Simulation summary

Ni2TaTe2 (Pnma, orthorhombic), after r2SCAN structural relaxation, unit cell with b < a < c / LAK (remark: without dispersion, so weakly bound layers or chains may lie too far apart) / product ρλ of resistivity and mean free path (constant mean free path, along a): 16.6 ×10⁻¹⁶ Ω m² / product ρλ of resistivity and mean free path (constant mean free path, along b): 15.3 ×10⁻¹⁶ Ω m² / product ρλ of resistivity and mean free path (constant mean free path, along c): 500 ×10⁻¹⁶ Ω m² / product ρλ of resistivity and mean free path (constant mean free path, from the conductivity's mean over directions): 23.5 ×10⁻¹⁶ Ω m²
amorphous organosilicate dielectric (SiCOH) containing one -CH3 group per silicon atom (simulated as Si22C22O33H66), reaction Si-O + HF → Si-F + H-O of one molecule with one Si-O bond, averaged over 3 representative bonds / rev-vdW-DF2 on r2SCAN+rVV10 geometries (remark: barely checked against measurements; the glass is a bond-switching model; probably about 0.2 eV too low, to judge by coupled cluster on molecules; at some sites a higher saddle may lie on the way) / transition-state energy (relative to the free gas and the empty glass): 0.86 eV / activation barrier (from the molecule's lowest state beside the bond): 1.20 eV
SnO2 (P42/mnm) with Ta on 6.25% of the Sn sites (1.7×10²¹ cm⁻³), periodic array of neutral dopants, at the undoped r2SCAN lattice, no spin-orbit coupling / LAK on r2SCAN geometries (remark: not checked against measurements; dopant states pin the Fermi level, so the carrier count is an estimate) / mean energy of the third-lowest Ta d level in the conduction band (above the valence band edge): 4.82 eV / bottom of the third-lowest Ta d level in the conduction band (above the valence band edge): 4.43 eV / top of the third-lowest Ta d level in the conduction band (above the valence band edge): 5.08 eV / filling of the third-lowest Ta d level in the conduction band: 0.0 % / share on Ta of the third-lowest Ta d level in the conduction band: 66 %
surface-bound O atom on the Si-terminated Mo3Si(110) slab, O at its most stable site, 1.5 atoms/nm² / rev-vdW-DF2 / height of O above the clean surface's top atoms: 0.91 Å / distance from O to the nearest Si: 1.71 Å / distance from O to the nearest Mo: 2.13 Å / Bader charge of O: -1.32 e
the gas-phase reaction AlMe2(OSiH3) → AlMe(OSiH3) + Me / PBE0-D3(BJ) (remark: not checked against measurements) / bond dissociation enthalpy at 298 K: 333.2 kJ/mol / reaction entropy at 298 K and 1 bar: 130 J/(mol K)
RuSi (Pm-3m, cubic), freestanding (110) thin film (t = 0.62 nm), [1-10] transport, 3 ML slab, 300 K / PBEsol on rescaled r2SCAN geometries (remark: not checked against measurements) / ballistic conductance per width (Fermi level shifted by -0.2 eV): 7.27 G₀/nm / ballistic conductance per width (Fermi level shifted by -0.1 eV): 7.12 G₀/nm / ballistic conductance per width (Fermi level shifted by +0.1 eV): 6.18 G₀/nm / ballistic conductance per width (Fermi level shifted by +0.2 eV): 5.60 G₀/nm
O vacancy in the vicinity of the a-InGaZnO4/a-SiO2 interface (model no. 2), 5.4 Å into the amorphous SiO2 from interface 1, total charge 0, reaction: Si-Si + H2S → Si-SH + H-Si / r2SCAN+rVV10 (remark: one path at one site in one model; an end point may not be fully relaxed; not checked against measurements) / energy of the final state relative to the neutral site alone and H2S in the gas: 0.18 eV
non-crystalline Al2O3 with 7.2 surface OH groups per square nanometer, reaction [C2H3O2]* + HfCl4 → Cl* + [C2H3O2]HfCl3* at a full inhibitor layer of acetic acid (bound by AcOH + OH* → C2H3O2* + H2O; 5.4 per nm²), 1.11 nm² surface unit cell, gas-phase pressure of 10 Pa / transition-state theory on rev-vdW-DF2//r2SCAN+rVV10 (remark: not checked against measurements; one patch of a glass that a learned potential made; the product can fall back, so it assumes a further step that takes 1 s; the reference layer relaxed to a lower form; the slab has a lower form; with estimated vibrations) / log10 of the net rate per site in s⁻¹, ignoring competing reactions (150 °C): -24.4 / log10 of the net rate per site in s⁻¹, ignoring competing reactions (250 °C): -20.8 / log10 of the net rate per site in s⁻¹, ignoring competing reactions (350 °C): -19.8